DFT results

At the r²SCAN level, Ir-193 Moessbauer spectrometry of Cu3IrZn in P21/m shows an isomer shift against Ir metal (Ir) of -0.26 mm/s.

According to r²SCAN, the 193Ir Mössbauer spectrum of KIr2F11 in I4/mcm has an isomer shift against Ir metal (Ir) of -0.54 mm/s.

At the r²SCAN level, Ir-193 Moessbauer spectrometry of Fe4IrZr in F-43m shows an isomer shift against Ir metal (Ir) of 0.36 mm/s and a quadrupole splitting (Ir) of 0.00 mm/s.

According to r²SCAN, the 193Ir Mössbauer spectrum of Ir2TaSi in Cmcm has an isomer shift against Ir metal (Ir) of 0.20 mm/s.

According to r²SCAN, Ir-193 Moessbauer spectrometry of IrP2RhSr in I-4m2 has an isomer shift against Ir metal (Ir) of -0.22 mm/s.

At the r²SCAN level, Ir-193 Moessbauer spectrometry of Ge2IrTb in Immm shows an isomer shift against Ir metal (Ir) of 0.18 mm/s.

According to r²SCAN, the 193Ir Mössbauer spectrum of AgZnIrF6 in P-31c has an isomer shift against Ir metal (Ir) of -3.08 mm/s.

At the r²SCAN level, Ir-193 Moessbauer spectrometry of Al2Ir2RhSnY3 in Amm2 shows an isomer shift against Ir metal (Ir) of 1.70 mm/s.

According to r²SCAN, Ir-193 Moessbauer spectrometry of Ir2Ti3V in Pmmm has an isomer shift against Ir metal (Ir) of 1.45 mm/s.

At the r²SCAN level, Ir-193 Moessbauer spectrometry of Ir2Na2PtS6 in C2/m shows an isomer shift against Ir metal (Ir) of -0.66 mm/s.

At the r²SCAN level, Ir-193 Moessbauer spectrometry of FeIrRhZn in F-43m shows an isomer shift against Ir metal (Ir) of -0.43 mm/s and a quadrupole splitting (Ir) of 0.00 mm/s.

At the r²SCAN level, Ir-193 Moessbauer spectrometry of Ir4Rh5Ta4 in I4/m shows an isomer shift against Ir metal (Ir) of 0.56 mm/s.

According to r²SCAN, Ir-193 Moessbauer spectrometry of Ba3Ga4Ir4 in I-43m has an isomer shift against Ir metal (Ir) of -0.01 mm/s.

At the r²SCAN level, Ir-193 Moessbauer spectrometry of IrLuZn4 in F-43m shows an isomer shift against Ir metal (Ir) of -1.25 mm/s and a quadrupole splitting (Ir) of 0.00 mm/s.

At the r²SCAN level, Ir-193 Moessbauer spectrometry of CaGa2IrPt in P4/nmm shows an isomer shift against Ir metal (Ir) of 1.14 mm/s.

According to r²SCAN, the 193Ir Mössbauer spectrum of La2RhIrB2N2 in P-4m2 has an isomer shift against Ir metal (Ir) of 0.85 mm/s.

According to r²SCAN, Ir-193 Moessbauer spectrometry of Fe3Hf2Ir in R-3m has an isomer shift against Ir metal (Ir) of 1.63 mm/s.

At the r²SCAN level, Ir-193 Moessbauer spectrometry of IrNdSi in P213 shows an isomer shift against Ir metal (Ir) of 1.57 mm/s.

According to r²SCAN, Ir-193 Moessbauer spectrometry of Ge2IrLaRh in I-4m2 has an isomer shift against Ir metal (Ir) of -0.47 mm/s.

According to r²SCAN, Ir-193 Moessbauer spectrometry of HfIrNiRh in Pmmm has an isomer shift against Ir metal (Ir) of 0.96 mm/s.

According to r²SCAN, Ir-193 Moessbauer spectrometry of C2Ca2Ir in P-3m1 has an isomer shift against Ir metal (Ir) of 1.41 mm/s.

According to r²SCAN, Ir-193 Moessbauer spectrometry of Ga2Ir2Sr3 in Pbcm has an isomer shift against Ir metal (Ir) of 0.94 mm/s.

At the r²SCAN level, Ir-193 Moessbauer spectrometry of IrNi8Sc3 in R3m shows an isomer shift against Ir metal (Ir) of 0.30 mm/s.

According to r²SCAN, Ir-193 Moessbauer spectrometry of BaIn4Ir in Pmma has an isomer shift against Ir metal (Ir) of -0.46 mm/s.